| compound | case | method | remark | initial-state In 1s binding energy relative to the average for indium in the defect-free film [eV] | initial-state contribution to the In 1s binding energy shift, referenced to the same atom with no defect present [eV] |
|---|---|---|---|---|---|
| amorphous In-Ga oxide (In:Ga = 1:1) | In atom (with a share of the trapped electrons; neighbours O at 2.05, 2.23, 2.31 and 2.41 Å; nearest metal In at 2.70 Å; 3.71 Å from the defect) at interstitial H (charge -1; as a hydroxyl; nearest metals Ga at 2.3 Å, Ga at 2.6 Å, In at 2.6 Å, In at 2.9 Å and Ga at 3.1 Å) | r2SCAN | not checked against measurements; a learned potential made the glass; metals trap two of the electrons, and in HSE06 such forms are almost never as stable as charge +1; includes a lasting rearrangement of the glass; without the cell's charged background, about 0.2 eV higher per unit of positive charge; with the core hole its sign may differ | 0.30 | 0.09 |